Calculated properties

monoclinic hafnium(IV) oxide [P21/c, no. 14], H–W complex (H_i–W_Hf), charge -1, spin 1, about C1 symmetry, nucleus: O with 3 Hf at 2.07 to 2.16 Å and 1 W at 2.67 Å, 2.67 Å from the atom with the most spin | r²SCAN on HSE06 geometries | oxygen-17 quadrupole coupling constant (QCC): 0.46 MHz | net spin within the atom's Voronoi cell: 0.061 electrons